* N on O's site in amorphous InGaZnO4 (cooled at 270 K/ps), at an O site originally bonded to Ga at 1.87 Å, Zn at 2.03 Å, Zn at 2.05 Å, In at 2.26 Å: DFT-r2SCAN (remark: a learned potential made the glass; not checked against measurements, and a related check on crystals missed; one site in one model) reaction energy for filling the oxygen vacancy with ½N2 (charge state 0 → -1, Fermi level at the CBM, negative if favorable) -0.51 eV, reaction energy for filling the oxygen vacancy with ½N2 (charge state +2 → -1, Fermi level at the CBM, negative if favorable) 0.52 eV